First-principles data

compound, space group, system, theory, remark, result
(001)-oriented Ni2Co5 surface, C2/m, 16.2 Å thick layer, AM05, doubtful: it includes the strain energy of another functional's geometry, surface energy 3.30 J/m²
Ag3Au13, Amm2, "Ag_Au^{×} (site 7 of 7), 32-atom simulation cell", DFT-r2SCAN, -, density of states within about 0.4 eV of the Fermi level 0.263 states/eV per atom